Calculated properties

GGA-PBE run on table salt (NaCl) finished: one-third of the trace of the high-frequency dielectric tensor = 2.487, static refractive index n(0) averaged over directions = 1.577, birefringence (n_e − n_o) = 0.000; vs experiment: electronic permittivity 2.25 (cubic), refractive index 1.54 (rock salt, at 2000 nm)
GGA-PBEsol run on CdZn2S2Se (I-4m2, tetragonal), +1% uniaxial strain along [100] (remark: doubtful) finished: one-third of the trace of the high-frequency dielectric tensor = 6.700, static refractive index n(0) averaged over directions = 2.588
GGA-PBEsol run on chalcopyrite silver thiogallate, at 4 GPa (remark: doubtful) finished: one-third of the trace of the high-frequency dielectric tensor = 7.525, static refractive index n(0) averaged over directions = 2.743; vs experiment: AgGaS2 (chalcopyrite, I-42d) at ambient pressure: electronic permittivity 5.7, refractive index 2.32
PBE+D3(BJ) run on ZrTiN2Br2 (Pmm2, orthorhombic) (remark: doubtful) finished: one-third of the trace of the high-frequency dielectric tensor = 7.366
GGA-PBE run on MgO (Fm-3m) finished: one-third of the trace of the high-frequency dielectric tensor = 3.226, static refractive index n(0) averaged over directions = 1.796, birefringence (n_e − n_o) = 0.000; vs experiment: electronic permittivity 2.95 (table mostly at 300 K), refractive index 1.736 (fcc, at 589 nm)
GGA-PBE run on RbCdClI2 (P4/mmm, tetragonal), at 4 GPa (remark: doubtful) finished: one-third of the trace of the high-frequency dielectric tensor = 4.845, static refractive index n(0) averaged over directions = 2.201
GGA-PBEsol run on CaCd2P2 (P-3m1, trigonal), at 1.5 GPa (remark: doubtful) finished: one-third of the trace of the high-frequency dielectric tensor = 12.07, static refractive index n(0) averaged over directions = 3.475
r2SCAN meta-GGA run on Cs2Rb2Cl3Br (P4mm, tetragonal), -0.8% biaxial strain in the (100) plane finished: one-third of the trace of the high-frequency dielectric tensor = 2.612
GGA-PBE run on cubic STO (Pm-3m, cubic), at 1.5 GPa finished: one-third of the trace of the high-frequency dielectric tensor = 6.202, static refractive index n(0) averaged over directions = 2.490, birefringence (n_e − n_o) = 0.000; vs experiment: SrTiO3 (Pm-3m) at ambient pressure: electronic permittivity 6.1 (refractive index squared); SrTiO3 (cubic perovskite, Pm-3m) at ambient pressure: refractive index 2.38 (single crystal, n0); SrTiO3 (phase not stated) at ambient pressure: size of the birefringence 0.001 (single crystal, 99% 18O-substituted, ferroelectric, approximate low-temperature maximum, zero field, rotating analyzer)
PBE+D3(BJ) run on rock salt cesium chloride (Fm-3m, cubic) finished: one-third of the trace of the high-frequency dielectric tensor = 2.424, static refractive index n(0) averaged over directions = 1.557, birefringence (n_e − n_o) = 0.000; vs experiment: refractive index 1.534 (B1, at 589 nm, high-temperature form); CsCl (phase not stated): electronic permittivity 2.6 (square of refractive index, labelled sodium D line)
GGA-PBEsol run on InAlN2 (P3m1) (remark: doubtful) finished: one-third of the trace of the high-frequency dielectric tensor = 6.359, static refractive index n(0) averaged over directions = 2.522
DFT-LDA run on sodium iodide (NaI) (Fm-3m, cubic) finished: one-third of the trace of the high-frequency dielectric tensor = 3.640, static refractive index n(0) averaged over directions = 1.908, birefringence (n_e − n_o) = 0.000; vs experiment: electronic permittivity 2.96, refractive index 1.73 (extrapolated to infinite wavelength)
GGA-PBEsol run on NaCu3O2 (R-3m) (remark: doubtful) finished: one-third of the trace of the high-frequency dielectric tensor = 5.988
r2SCAN meta-GGA run on spinel CdRh2O4 (remark: doubtful) finished: one-third of the trace of the high-frequency dielectric tensor = 7.730, static refractive index n(0) averaged over directions = 2.780
PBE+D3(BJ) run on LiSe2O2Cl (Imm2, orthorhombic), on the lattice of LiS2O2Cl (remark: doubtful) finished: one-third of the trace of the high-frequency dielectric tensor = 5.195, static refractive index n(0) averaged over directions = 2.279
GGA-PBEsol run on In2GaAlO6 (P-6m2, hexagonal) finished: one-third of the trace of the high-frequency dielectric tensor = 4.390